## RuAl(110) with 4.0 bromine atoms per square nanometre on the terrace, etch step *AlBr2 + *Br → AlBr3(g) (the Al is an adatom, and takes Br from the terrace), A = 1.00 nm² per surface cell
r2SCAN+rVV10 results
remark: r2SCAN+rVV10's magnetism here may be an artefact
Bader charge of the reacting Al atom at the transition state: 2.06 e
Bader charge of the reacting Br atom at the transition state: -0.60 e

## amorphous Al2O3 with 7.2 OH per nm², reaction OH* + Hthd → thd* + H2O (Hthd = 2,2,6,6-tetramethyl-3,5-heptanedione (enol)), 2.22 nm² cell
r2SCAN+rVV10 results
remark: one patch of a glass that a learned potential made; the slab has a lower form
Bader charge of the reacting Al atom at the transition state: 2.60 e
Bader charge of the reacting H atom at the transition state: 0.66 e

## α-cristobalite SiO2(101) with 4.9 single silanols per nm², reaction O-AlMe(OiPr)* + O3 → O-Al(OiPr)(OOOMe)* (oxidant's insertion; following O-H* + AlMe2(OiPr) → O-AlMe(OiPr)* + CH4; the grafted Al is bonded to one O and one OH of the surface), 1.63 nm² cell
r2SCAN+rVV10 results
Bader charge of the reacting Al atom at the transition state: 2.53 e
Bader charge of the reacting C atom at the transition state: -0.71 e

## clean TiN(100), reaction AlMe3 → AlMe2* + Me* (dissociative adsorption), lateral cell area of 1.16 nm²
r2SCAN+rVV10 results
remark: its electronic state is in doubt
Bader charge of the reacting Al atom at the transition state: 2.37 e
Bader charge of the reacting C atom at the transition state: -0.41 e

## a-InGaZnO₄ surface, OH coverage 6.9 nm⁻², reaction O-AlCl2* + H2O → O-AlCl(OH)* + HCl (co-reactant's ligand exchange; following O-H* + AlCl3 → O-AlCl2* + HCl; the grafted Al is bonded to one O and one OH of the surface), lateral cell area of 1.16 nm²
r2SCAN+rVV10 results
remark: one patch of a glass that a learned potential made
Bader charge of the reacting Al atom at the transition state: 2.55 e
Bader charge of the reacting Cl atom at the transition state: -0.73 e
Bader charge of the reacting O atom at the transition state: -1.32 e
Bader charge of the reacting H atom at the transition state: 0.60 e

## α-AlF3(11-20), ligand transfer F* + Si(CH3)4 → CH3* + SiF(CH3)3, which hands CH3 to a top Al atom (originally bonded to 5 F), 1.39 nm² cell
r2SCAN+rVV10 results
Bader charge of the reacting Al atom at the transition state: 2.62 e
Bader charge of the reacting F atom at the transition state: -0.90 e
Bader charge of the reacting Si atom at the transition state: 2.87 e
Bader charge of the reacting C atom at the transition state: -0.78 e

## NiAl(110) with 4.3 chlorine atoms per square nanometre on the terrace, etch step *AlCl + *Cl → AlCl2(g) (the Al is an adatom, and takes Cl from the terrace), A = 0.92 nm² per surface cell
r2SCAN+rVV10 results
Bader charge of the reacting Al atom at the transition state: 1.84 e
Bader charge of the reacting Cl atom at the transition state: -0.77 e

## AlN(101̄0) passivated with NH₂ on Al and H on N, one on each top-layer atom, reaction N-AlMe(OiPr)* + H → N-AlMe* + iPrOH (ligand's removal by a hydrogen atom; following N-H* + AlMe2(OiPr) → N-AlMe(OiPr)* + CH4; the grafted Al is bonded to one N and one NH2 of the surface), lateral cell area of 0.93 nm²
r2SCAN+rVV10 results
Bader charge of the reacting Al atom at the transition state: 2.48 e
Bader charge of the reacting O atom at the transition state: -1.27 e
Bader charge of the reacting H atom at the transition state: 0.12 e

## a-AlOF, ligand transfer F* + Si(CH3)4 → CH3* + SiF(CH3)3, which hands CH3 to a top Al atom (originally bonded to 4 F and 2 O), A = 1.39 nm² per surface cell
r2SCAN+rVV10 results
remark: one site of one small amorphous model; the starting site has a lower form
Bader charge of the reacting Al atom at the transition state: 2.57 e
Bader charge of the reacting F atom at the transition state: -0.91 e
Bader charge of the reacting Si atom at the transition state: 2.90 e
Bader charge of the reacting C atom at the transition state: -0.59 e

## bare Ru(0001) slab, reaction AlCl3 → AlCl2* + Cl*, slab cell with a surface area of 1.01 nm²
r2SCAN+rVV10 results
Bader charge of the reacting Al atom at the transition state: 2.24 e
Bader charge of the reacting Cl atom at the transition state: -0.64 e

## bare Mo(110) slab, reaction AlEt3 → AlEt2* + Et* (AlEt3 = triethylaluminium), slab cell with a surface area of 1.12 nm²
r2SCAN+rVV10 results
Bader charge of the reacting Al atom at the transition state: 2.02 e
Bader charge of the reacting C atom at the transition state: -0.47 e